DFT results

Compound & System & Theory & Remark & Initial-state Ga 1s binding-energy shift (relative to its element's mean in the defect-free film) [eV] & Initial-state Ga 1s binding-energy shift (relative to the same atom without the defect) [eV] \\
\hline
a-InGaZnO$_4$ (cooling rate 270 K/ps) & Ga atom (bonded to 4 O; 2.95 Å from the defect) at interstitial H (charge -1; as a hydroxyl; nearest metals Zn at 2.5 Å, In at 2.7 Å, Ga at 2.9 Å, In at 3.0 Å and In at 3.0 Å) & DFT (r2SCAN) & not checked against measurements; a learned potential made the glass; it may ionize in a larger cell; metals trap two of the electrons, and in HSE06 such forms are almost never as stable as charge +1; without the cell's charged background, about 0.2 eV higher per unit of positive charge; with the core hole its sign may differ & -0.18 & -0.15 \\
amorphous In-Ga-Zn-O (In:Ga:Zn = 1:4:1) & Ga atom (with a share of the trapped electrons; neighbours O at 1.89, 1.90 and 1.93 Å; nearest metal In at 2.61 Å; 1.55 Å from the defect) at an O vacancy (charge 0; the missing O was bonded to 1 In and 2 Ga; nearest metals In at 1.1 Å, Ga at 1.5 Å, Ga at 3.2 Å, Ga at 3.3 Å and Ga at 3.4 Å) & DFT (r2SCAN) & not checked against measurements; a learned potential made the glass; includes a lasting rearrangement of the glass; with the core hole its sign may differ & 0.58 & -0.12 \\
amorphous In-Ga-Zn-O (In:Ga:Zn = 1:3:2) & Ga atom (bonded to 4 O; 3.62 Å from the defect) at an O vacancy holding one H (charge -1; as H on metal; the missing O was bonded to 2 In, 1 Ga and 1 Zn; nearest metals Ga at 1.8 Å, In at 1.9 Å, Zn at 2.6 Å, In at 3.0 Å and Ga at 3.6 Å) & DFT (r2SCAN) & not checked against measurements; a learned potential made the glass; it may ionize in a larger cell; metals trap two of the electrons, and in HSE06 such forms are almost never as stable as charge +1; without the cell's charged background, about 0.2 eV higher per unit of positive charge; with the core hole its sign may differ & 0.31 & -0.03 \\
amorphous In-Ga-Zn-O (In:Ga:Zn = 1:2:1) & Ga atom (bonded to 4 O; 3.52 Å from the defect) at an O vacancy (charge +2; the missing O was bonded to 2 In and 1 Ga; nearest metals Ga at 2.0 Å, In at 2.0 Å, In at 2.9 Å, In at 3.4 Å and Ga at 3.5 Å) & DFT (r2SCAN) & not checked against measurements; a learned potential made the glass; includes a lasting rearrangement of the glass; without the cell's charged background, about 0.2 eV higher per unit of positive charge; with the core hole its sign may differ & -0.05 & -0.09 \\